Formula	Case	Method	Remark	Intensity-weighted average harmonic wavenumber [cm^-1]
amorphous SiO2 with 4.1 OH per nm²	band of the rock of SiH3 bonded to O (2 modes per cell) at the reacting site after the step O-H* + SiH3(NiPr2) → O-SiH3* + HNiPr2, 1.5 nm² cell	PBEsol	such values missed their lab check in r2SCAN+rVV10; one small patch, and a learned potential made the glass; the product may have lower forms; less sure, as it couples to atoms that were held	700